First-principles data

crystal & space group & system & method & result \\
\hline
CuBC4N4 & P-43m & substitutional silicon impurity at the nitrogen site (Si_N) & r2SCAN, against HSE06's band edges & acceptor level above the VBM 2.52 eV; depth of the defect's deepest level from the nearer band edge 2.31 eV; defect PL peak position 2.22 eV; classical energy barrier to non-radiative capture at the defect 13.22 eV \\
GaZr4N3 & P63/mmc & magnesium interstitial (Mg_i) & DFT (r2SCAN) & M_tot(host cell + one Mg atom) − M_tot(host cell) 0.00 μ_B \\
NaBeAs & P63/mmc & - & hybrid DFT (HSE06) & calculated VBM–CBM gap 2.00 eV \\
ScRhAl5 & P4/mmm & oxygen interstitial (O_i) & DFT (r2SCAN) & binding energy E_b of one inserted O atom 3.45 eV; partial atomic volume of a single added O atom 8.8 Å³; M_tot(host cell + one O atom) − M_tot(host cell) 0.00 μ_B \\